First-principles data

[N12] NbPt12Zn3 [P4/mmm], Ag substituting for Pt (site 1 of 5), 1 in 24 (remark: doubtful: it includes the strain energy of another functional's geometry): energy of substitution = 1.31 eV
[r²SCAN+rVV10] CaIrInGa2Al [Pmma, No. 51], calcium-site zirconium, on 1 of 4 sublattice sites: energy of substitution = 0.78 eV
[r²SCAN] ordered GaP0.125As0.875 [P2, No. 3], gallium-site indium (site 3 of 4), on 1 of 16 sublattice sites: energy of substitution = 0.30 eV
[optB88-vdW] ordered Mg0.5Cd0.5S0.5Se0.5 [P3m1, No. 156], sulfur-site antimony (site 3 of 3), on 1 of 9 sublattice sites (remark: doubtful: it includes the strain energy of another functional's geometry): energy of substitution = 3.72 eV
[HSE] LaTaO4 [Cmc21], Ba substituting for La, 1 in 4 (remark: doubtful: it includes the strain energy of another functional's geometry): energy of substitution = 4.46 eV
[LDA] Sr2Au3AgGa4 [C222, No. 21], gold-site indium (5-fold site), on 1 of 9 sublattice sites (remark: doubtful: it includes the strain energy of another functional's geometry): energy of substitution = 0.66 eV
[GGA-PBEsol] D022 TaAl3, tantalum-site rhenium, on 1 of 9 sublattice sites: energy of substitution = 0.93 eV
[r²SCAN] wolframite-type GaTaO4, gallium-site sodium, on 1 of 4 sublattice sites (remark: doubtful): energy of substitution = 5.22 eV